{"compound": "H interstitial in amorphous In-Y-O (In:Y = 5:1)", "system": "charge +1 (hydroxyl), O–In bond lengths 2.28 and 2.29 Å, O–Y 2.41 Å, H to next O 1.66 Å", "method": "r2SCAN meta-GGA", "remark": "a learned potential made the glass; this method's wavenumbers just missed their lab check", "harmonic O-H stretch wavenumber [cm-1]": 2908, "O-H bond length [Å]": 1.004, "Bader charge of H [e]": 0.61}
{"compound": "wurtzite AlN", "space_group": "P63mc", "system": "Mo on Al's site, charge -1, spin 2, about C1 symmetry, nucleus: Al with 4 N at 1.82 to 1.90 Å, 3.19 Å from the atom with the most spin", "method": "DD-PBE0 on HSE06 geometries", "remark": "the isotropic part lacks core polarization", "isotropic ²⁷Al hyperfine coupling a [MHz]": 7.08, "axial ²⁷Al hyperfine coupling b (A∥ = a + 2b) [MHz]": -0.49}
{"compound": "extra silver atom in amorphous SiO2 with an OH content of one group per six Si atoms", "system": "charge state q = 0, lowest-energy site per supercell, averaged over supercells", "method": "r2SCAN meta-GGA", "remark": "the glass is a bond-switching model", "Bader charge of Ag [e]": 0.12, "net spin moment [μB]": 1}
{"compound": "gas-phase reaction Zr(OH)2F2 + H2O → Zr(OH)3F + HF", "method": "collision-limit rate theory on PBE0-D3(BJ)//ωB97X-D3(BJ)", "remark": "the same calculation in ωB97M-V missed its lab check on rates; no saddle was found, and the real rate may be far lower", "log10 of an upper bound on the rate constant in cm³ molecule⁻¹ s⁻¹ (100 °C, high-pressure limit)": -16.4, "log10 of an upper bound on the rate constant in cm³ molecule⁻¹ s⁻¹ (200 °C, high-pressure limit)": -14.8, "log10 of an upper bound on the rate constant in cm³ molecule⁻¹ s⁻¹ (300 °C, high-pressure limit)": -13.7, "log10 of an upper bound on the rate constant in cm³ molecule⁻¹ s⁻¹ (400 °C, high-pressure limit)": -13.0}
{"compound": "amorphous SiO2 surface with 4.1 OH nm⁻²", "system": "etch step (*O)3Si(OH) + HF(g) + NH3(g) → (*O)3SiF + H2O(g) + NH3(g) (HF replacing OH, with NH3 as the proton's relay), initial d(Si–O) = 1.60, 1.63, 1.64, 1.64 Å at one Si site, 1.45 nm² supercell", "method": "r2SCAN+rVV10", "remark": "a proton is already shared or passed in the adsorbed state; one patch of a glass that a learned potential made; one site of one small amorphous model; the surface is metastable, as it has a lower form", "zero-point correction to the co-adsorption energy of both molecules before reaction [eV]": 0.18}
{"compound": "amorphous form of Ga2O3", "system": "O atom (bonded to 3 Ga; 2.75 Å from the defect) at an O vacancy holding two H (charge +2; as one H on metal and a hydroxyl; the missing O was bonded to 3 Ga; nearest metals Ga at 1.8 Å, Ga at 1.9 Å, Ga at 2.3 Å, Ga at 3.0 Å and Ga at 3.7 Å)", "method": "LAK on r2SCAN geometries", "remark": "such values missed their lab check; a learned potential made the glass", "quadrupole coupling C_Q of ¹⁷O [MHz]": 4.52}
{"compound": "Ge", "system": "substitutional Cu (Cu(Ge)), at the measured lattice, charge 0, spin 1/2, about Cs symmetry, nucleus: Ge with 4 Ge at 2.45 to 2.47 Å, 6.12 Å from the atom with the most spin, mean of 4 alike", "method": "DD-PBE0 on HSE06 geometries", "remark": "probably depends on the cell's size; sensitive to the k-mesh; the isotropic part lacks core polarization", "isotropic ⁷³Ge hyperfine coupling a [MHz]": -1.94, "axial ⁷³Ge hyperfine coupling b (A∥ = a + 2b) [MHz]": -0.99}
{"compound": "3C-SiC", "system": "Si-site Ir (Ir(Si)), 3C polytype, charge 0, spin 1/2, about Cs symmetry, nucleus: C with 4 Si at 1.88 to 1.89 Å, 4.77 Å from the atom with the most spin, mean of 2 alike, the 3rd highest in isotropic coupling's size of 4 such", "method": "HSE06 hybrid DFT", "remark": "probably depends on the cell's size", "isotropic ¹³C hyperfine coupling a [MHz]": 12.2, "axial ¹³C hyperfine coupling b (A∥ = a + 2b) [MHz]": 0.69, "net spin on the atom (in its Voronoi cell) [electrons]": 0.008, "net s spin on the atom (in its PAW sphere) [electrons]": 0.002, "net p spin on the atom (in its PAW sphere) [electrons]": 0.003}